Crystal & Symmetry & Method & Result \\
\hline
orthorhombic Mg$_2$HgTe$_3$ & Imm2 & r2SCAN+rVV10 & theoretical band gap 1.68 eV \\
triclinic Ta$_2$Se$_9$ & P$\bar{1}$ & r2SCAN+rVV10 & density 6.27 g/cm³; energy above competing phases 31 meV/atom; cohesive energy 4.25 eV/atom \\